{"compound": "oxidative addition (OA) saddle point of the gas-phase reaction CoCl2 + H2O → CoH(OH)Cl2", "system": "doublet-state reaction", "method": "ωB97X-D3(BJ)", "O-H distance (breaking bond) [Å]": 1.66, "O-H Mayer bond order (breaking bond)": 0.21, "Co-O distance (forming bond) [Å]": 1.75, "Co-O Mayer bond order (forming bond)": 0.95, "Co-H distance (forming bond) [Å]": 1.43, "Co-H Mayer bond order (forming bond)": 0.69}
{"compound": "the gas-phase oxidative addition CuI + CH3OH → CuH(CH3O)I", "method": "ωB97X-D3(BJ)", "remark": "a species has a lower, rearranged form; a species is a high-lying triplet, not what would really form", "O-H distance (broken bond, in the product) [Å]": 2.67, "O-H Mayer bond order (broken bond, in the product)": 0.03, "Cu-O distance (new bond in the product) [Å]": 1.81, "Cu-O Mayer bond order (new bond in the product)": 0.75, "Cu-H distance (new bond in the product) [Å]": 1.57, "Cu-H Mayer bond order (new bond in the product)": 0.70}